Crystal  Symmetry  System  Functional  Result
KC6O3NH2Cl2  P-1  (01-1) surface, ending in half a plane of Cl over H  r2SCAN+rVV10  outer atoms move out from slab middle (Cl) 0.05 Å
orthorhombic Pd$_{3}$RhY$_{4}$ (010)  Pmm2, #25  Y$_{2}$RhPd-terminated, with Y$_{2}$Pd$_{2}$ beneath  r²SCAN  work function 3.41 eV